DFT results

Calculations on Sc2H2S (No. 194) with r2SCAN yield a heat of formation of -1.32 eV per atom.

Calculations on La2SnS5 (No. 55) with r²SCAN+rVV10 yield a heat of formation of -1.82 eV per atom.

With r²SCAN+U+rVV10, we obtain for K5MnZrTaO5F6 (P4/nmm) a heat of formation of -3.12 eV per atom.

Calculations on Mg5OS4 (No. 166) with r²SCAN+rVV10 yield a heat of formation of -1.82 eV per atom.

Calculations on Sr2BiF2 (No. 139) with r²SCAN+rVV10 yield a heat of formation of -3.00 eV per atom.

Calculations on Ge2SiO6 (No. 136) with HSE06 yield a heat of formation of -2.03 eV per atom.

With r²SCAN+rVV10, we obtain for Hf5O2S8 (No. 12) a heat of formation of -2.18 eV per atom.

With r²SCAN+U, we obtain for Tl2V3O7 (P31c) a heat of formation of -2.09 eV per atom.